First-principles data

crystal & symmetry & system & functional & remark & result \\
\hline
wurtzite gallium nitride & - & lithium–calcium complex (LiGa–CaGa), charge -2, Cs symmetry, local vibrational mode: the 5th highest of 5 found about its light atoms, in a phonon gap & r2SCAN meta-GGA & the defect has a further local mode, which wasn't calculated; further local modes may be missing & mode kinetic energy fraction on the defect Li 0.44; fractional contribution to the kinetic energy of the mode from one nitrogen atom located 2.04 Å from the defect lithium 0.14; fractional contribution to the kinetic energy of the mode from one nitrogen atom located 2.02 Å from the defect lithium 0.11; squared amplitude of the normalized mass-weighted eigenvector on a Ga atom close to the defect 0.06; squared amplitude of the normalized mass-weighted eigenvector on a Ca atom close to the defect 0.02; vibration angle of the defect's Li atom with respect to the c-axis 24 deg \\
α-quartz SiO2 & P3221 & interstitial O, charge 0, C1 symmetry, local vibrational mode: the 2nd highest of 2, mainly a stretch of Si-O, in a phonon gap & r2SCAN meta-GGA & may lie within the host's longitudinal optical band & mode kinetic energy fraction on the defect O 0.36; squared amplitude of the normalized mass-weighted eigenvector on a Si atom 1.65 Å from the defect O 0.32; fractional contribution to the kinetic energy of the mode from one oxygen atom located 1.48 Å from the defect oxygen 0.10; squared amplitude of the normalized mass-weighted eigenvector on a Si atom close to the defect 0.06; vibration angle of the defect's O atom with respect to the c-axis 70 deg \\
m-hafnium oxide & - & silicon–scandium complex (SiHf–ScHf), charge -1, C1 symmetry, local vibrational mode: the 2nd highest of 2, mainly a stretch of O-Si & r2SCAN meta-GGA & may lie within the host's longitudinal optical band & fractional contribution to the kinetic energy of the mode from one oxygen atom located 1.67 Å from the defect silicon 0.54; mode kinetic energy fraction on the defect Si 0.22; fractional contribution to the kinetic energy of the mode from one oxygen atom located 1.70 Å from the defect silicon 0.09 \\
alpha-alumina & - & carbon substitutional on oxygen (CO), charge -1, C2 symmetry, local vibrational mode: the highest of 2 & r2SCAN meta-GGA & - & mode kinetic energy fraction on the defect C 0.78; fraction of the mode's kinetic energy on an Al atom 1.88 Å from the defect's C (larger fraction of 2 such atoms) 0.06; proportion of the vibrational mode's kinetic energy carried by an Al neighbour 1.88 Å away from the C of the defect (lesser share of 2 such neighbours) 0.06; vibration angle of the defect's C atom with respect to the c-axis 48 deg \\
monoclinic zirconia & P2₁/c & hydrogen–aluminum complex (Hᵢ–Al_Zr), charge 0, C1 symmetry, local vibrational mode: the highest of 2, mainly a stretch of O-H & r2SCAN meta-GGA & - & mode kinetic energy fraction on the defect H 0.94; fractional contribution to the kinetic energy of the mode from one oxygen atom located 0.97 Å from the defect hydrogen 0.06 \\
4H-silicon carbide & - & hydrogen–carbon complex (Hᵢ–C_Si), 4H polytype, charge +1, Cs symmetry, local vibrational mode: the 5th highest of 6, mostly of atoms other than the defect's H and C, in a phonon gap & r2SCAN meta-GGA & - & modal kinetic energy fraction (one C at 1.53 Å from the defect C) 0.30; modal kinetic energy fraction (one C at 1.54 Å from the defect C) 0.18; squared amplitude of the normalized mass-weighted eigenvector on a C atom 1.09 Å from the defect H 0.15; mode kinetic energy fraction on the defect H 0.03 \\
beta-Si3N4 & P63/m & P on Si's site next to interstitial H, charge -2, C1 symmetry, local vibrational mode: the 2nd highest of 2, a bend or wag of H across its bond to N & r2SCAN meta-GGA & - & mode kinetic energy fraction on the defect H 0.62; fractional contribution to the kinetic energy of the mode from one nitrogen atom located 1.02 Å from the defect hydrogen 0.30; vibration angle of the defect's H atom with respect to the c-axis 84 deg \\
c-silicon & - & nitrogen–arsenic complex (NSi–AsSi), charge 0, C3v symmetry, local vibrational mode: the only one, 2-fold degenerate & r2SCAN meta-GGA & - & mode kinetic energy fraction on the defect N 0.79; largest single-atom fractional contribution to the mode kinetic energy among the 3 Si neighbors 1.83 Å away from the N of the defect 0.07; 2nd highest kinetic energy distribution (KED) fraction among the 3 silicon atoms 1.83 Å from the defect's nitrogen 0.07; mode KE fraction on one Si at 1.83 Å from defect N (3rd highest of 3 values) 0.07 \\
monoclinic ordered Hf₀.₅Zr₀.₅O₂ & Pc & hydrogen–carbon complex (Hᵢ–C_O), polar orthorhombic phase, Hf and Zr in alternate (001) planes, charge -3, at a 4-fold site of O, C1 symmetry, local vibrational mode: the 4th highest of 4 & r2SCAN meta-GGA & the structure may be metastable in r2SCAN; may lie within the host's longitudinal optical band & mode kinetic energy fraction on the defect C 0.75 \\
diamond-cubic germanium & Fd3̄m & carbon at an interstitial site (Cᵢ), at the measured lattice, charge 0, Cs symmetry, local vibrational mode: the 2nd highest of 3 & r2SCAN meta-GGA & the ground state's spin is unsure & mode kinetic energy fraction on the defect C 0.92; fraction of the mode's kinetic energy on a Ge atom 1.93 Å from the defect's C atom (larger fraction of 2 such atoms) 0.04; mode KE fraction on one Ge at 1.93 Å from defect C (lower of 2 values) 0.04; angle of the mode eigenvector to a ⟨110⟩ axis at the defect's carbon atom 1 deg \\
wurtzite zinc oxide & P6₃mc & hydrogen–copper complex (Hᵢ–Cu_Zn), charge +1, Cs symmetry, local vibrational mode: the 2nd highest of 4, a bend or wag of H across its bond to O & r2SCAN meta-GGA & - & mode kinetic energy fraction on the defect H 0.87; fractional contribution to the kinetic energy of the mode from one oxygen atom located 0.97 Å from the defect hydrogen 0.08; vibration angle of the defect's H atom with respect to the c-axis 79 deg \\
MgO & Fm-3m & B on Mg's site next to a vacancy of O, charge +3, Cs symmetry, local vibrational mode: the 4th highest of 4 & r2SCAN meta-GGA & - & mode kinetic energy fraction on the defect B 0.59; fractional contribution to the kinetic energy of the mode from one oxygen atom located 1.40 Å from the defect boron 0.08; fraction of the mode's kinetic energy on an O atom 1.41 Å from the defect's B (larger fraction of 2 such atoms) 0.07; proportion of the vibrational mode's kinetic energy carried by an O neighbour 1.41 Å away from the B of the defect (lesser share of 2 such neighbours) 0.07; angle of the mode eigenvector to a ⟨111⟩ axis at the defect's boron atom 3 deg \\
β-gallium oxide & - & carbon substitutional on oxygen (CO), charge -2, at a 4-fold site of O, Cs symmetry, local vibrational mode: the only one, mainly a stretch of Ga-C & r2SCAN meta-GGA & - & mode kinetic energy fraction on the defect C 0.88; squared amplitude of the normalized mass-weighted eigenvector on a Ga atom 1.86 Å from the defect C 0.04 \\
cuprite cuprous oxide & - & hydrogen–hydrogen complex (Hᵢ–Hᵢ), charge 0, C1 symmetry, local vibrational mode: the 4th highest of 6 found about its light atoms, a bend or wag of H across its bond to O & r2SCAN meta-GGA & the structure may be metastable in r2SCAN; the defect has a further local mode, which wasn't calculated & fractional contribution to the mode kinetic energy from the defect's hydrogen closest to oxygen 0.94; fractional contribution to the kinetic energy of the mode from one oxygen atom located 0.98 Å from the defect hydrogen 0.05; angular deviation of the atomic motion from ⟨110⟩ for the defect H with the shortest H–O distance 14 deg \\